First-principles data

crystal, space group, system, method, remark, surface formation energy [J/m²]
Heusler Ni2ZrGa(111) surface, -, spin polarization neglected, DFT-r2SCAN, -, 1.96
Be4P6N12S(111) surface, "I-43m, No. 217", -, DFT-r2SCAN, may be polar, 2.19
spinel Y2CdSe4, Fd-3m, (100) surface, r2SCAN+rVV10, -, 0.69
HfBe2, P6/mmm, (11-22) surface, DFT-r2SCAN, -, 2.42
RaSeS(111) surface, "Fmmm, No. 69", -, r2SCAN+rVV10, -, 0.61
RaBeSe2(20-1) surface, "C2/m, No. 12", -, r2SCAN+rVV10, -, 0.38
PdPt5Sn2(103) surface, "I4mm, No. 107", different surface termination, DFT-r2SCAN, -, 1.41
BaAu2(11-22) surface, "P6/mmm, No. 191", -, DFT-r2SCAN, -, 0.58